First-principles data

With transition-state theory on optB88-vdW//r2SCAN+rVV10, we obtain for the reaction Ta(NMe2)5 → C10H29N5Ta* + H* (by C-H scission; Ta(NMe2)5 = pentakis(dimethylamido)tantalum) at a full inhibitor layer of aniline (bound by aniline → C6H6N* + ½ H2; 5.4 per nm²), less one molecule per cell, on clean copper (111) surface (supercell area 1.48 nm², p<sub>gas</sub> = 10 Pa) (remark: not checked against measurements; from a constrained structure, not a true saddle; the final products' energy is unknown; with estimated vibrations) a log10(r<sub>net</sub> / s⁻¹) per site at 150 °C, competing reactions neglected of -33.9, a log10(r<sub>net</sub> / s⁻¹) per site at 250 °C, competing reactions neglected of -27.8 and a log10(r<sub>net</sub> / s⁻¹) per site at 350 °C, competing reactions neglected of -23.5.
With transition-state theory on optB88-vdW//r2SCAN+rVV10, we obtain for the reaction C8H17S* + H2 → OctSH + H* at a full inhibitor layer of 1-octanethiol (bound by OctSH → C8H17S* + ½ H2; 5.6 per nm²) on bare TiN(100) (1.78 nm² cell, gas at 10 Pa) (remark: r2SCAN+rVV10 missed its lab check on layers' densities and losses; a higher saddle may lie on the way) a log10(r<sub>net</sub> / s⁻¹) per site at 150 °C, competing reactions neglected of -21.1, a log10(r<sub>net</sub> / s⁻¹) per site at 250 °C, competing reactions neglected of -15.0, a log10(r<sub>net</sub> / s⁻¹) per site at 350 °C, competing reactions neglected of -10.8 and a log10(r<sub>net</sub> / s⁻¹) per site at 450 °C, competing reactions neglected of -7.9.
Calculations on the reaction Mo(CO)2(NO)* + H2 → Mo(CO)(NO)(H2)* + CO on amorphous SiO2 with 4.1 OH per nm², carrying the product of O-H* + Mo(MeCp)(CO)2(NO) → O-Mo(CO)2(NO)* + MeCpH (1.45 nm² cell, gas at 10 Pa) with transition-state theory on ωB97M-V//r2SCAN+rVV10 (remark: not checked against measurements; one patch of a glass that a learned potential made; the saddle may be that of another motion; the slab has a lower form) yield a log10(r<sub>net</sub> / s⁻¹) per site at 150 °C, competing reactions neglected of -7.7, a log10(r<sub>net</sub> / s⁻¹) per site at 250 °C, competing reactions neglected of -5.6, a log10(r<sub>net</sub> / s⁻¹) per site at 350 °C, competing reactions neglected of -4.2 and a log10(r<sub>net</sub> / s⁻¹) per site at 450 °C, competing reactions neglected of -3.1.
Calculations on the reaction Hf(NMe2)4 → C8H23HfN4* + H* (by C-H scission; Hf(NMe2)4 = tetrakis(dimethylamido)hafnium) at a full inhibitor layer of phenol (bound by phenol → C6H5O* + ½ H2; 2.7 per nm²), less one molecule per cell, on clean tungsten (110) surface (supercell area 1.48 nm², p<sub>gas</sub> = 10 Pa) with transition-state theory on r2SCAN+rVV10 (remark: not checked against measurements; an unconfirmed saddle; assumes that the H is carried off; its electronic state is in doubt; with estimated vibrations) yield a log10(r<sub>net</sub> / s⁻¹) per site at 150 °C, competing reactions neglected of 0.1, a log10(r<sub>net</sub> / s⁻¹) per site at 250 °C, competing reactions neglected of -1.3 and a log10(r<sub>net</sub> / s⁻¹) per site at 350 °C, competing reactions neglected of -2.1.